{"formula": "MnIr5Al6", "sg": "Cmmm, #65", "xc": "r2SCAN", "density [g/cm³]": 12.3}
{"formula": "Ga2SnBi", "sg": "P21/m", "xc": "r²SCAN+rVV10", "remark": "elastically unstable", "density [g/cm³]": 7.79}
{"formula": "La2Pt3AgAs4", "sg": "P-4m2, #115", "xc": "r2SCAN", "density [g/cm³]": 10.4}
{"formula": "LaHfNi4Al2", "sg": "P-6m2", "xc": "r2SCAN", "density [g/cm³]": 7.77}
{"formula": "BaCuBSe3", "sg": "C2/m, #12", "xc": "r²SCAN+rVV10", "density [g/cm³]": 5.13}
{"formula": "Ca2Au6Si", "sg": "Fm-3m, #225", "xc": "r2SCAN", "remark": "elastically unstable", "density [g/cm³]": 11.7}
{"formula": "CrPt6Sn", "sg": "P4/mmm, #123", "xc": "r2SCAN", "density [g/cm³]": 17.9}
{"formula": "BiV5O10", "sg": "P1", "xc": "r²SCAN+U", "density [g/cm³]": 5.67}
{"formula": "FeScO3", "sg": "P6_3/mmc, #194", "xc": "r²SCAN+U", "density [g/cm³]": 4.38}
{"formula": "SrTaO2N", "sg": "Ama2, #40", "xc": "r2SCAN", "density [g/cm³]": 8.00}
{"formula": "PrZr3F15", "sg": "R3m", "xc": "r2SCAN", "density [g/cm³]": 4.26}
{"formula": "Ba2CaF8", "sg": "C2/m", "xc": "r2SCAN", "density [g/cm³]": 4.29}
{"formula": "Hg4TeSeS2", "sg": "I-42m", "xc": "r²SCAN+rVV10", "density [g/cm³]": 7.79}
{"formula": "CaMg5", "sg": "Cmmm", "xc": "r2SCAN", "density [g/cm³]": 1.76}
{"formula": "La2CuAl7", "sg": "P-4m2, #115", "xc": "r2SCAN", "density [g/cm³]": 4.29}
{"formula": "MgNbFeIr", "sg": "F-43m, #216", "xc": "r2SCAN", "density [g/cm³]": 10}